formula & system & functional & result \\
\hline
In at the Σ7 (111) twist grain boundary in fcc Cu & most stable site, one solute atom per 1.16 nm² & r²SCAN & shortest In–Cu interatomic distance involving the solute 2.45 angstrom; Bader partial charge of the In impurity atom 0.44 e; Voronoi cell volume of the In solute 13.5 Å³ \\
In_Cu at the (112)[1$\bar{1}$0] symmetric tilt grain boundary in θ-CuAl$_{2}$ & preferred segregation site, areal solute density 1/0.83 nm⁻² & r²SCAN & shortest In–Cu interatomic distance involving the solute 2.56 angstrom; shortest In–Al interatomic distance involving the solute 2.63 angstrom; Bader partial charge of the In impurity atom -0.68 e; Voronoi cell volume of the In solute 16.7 Å³ \\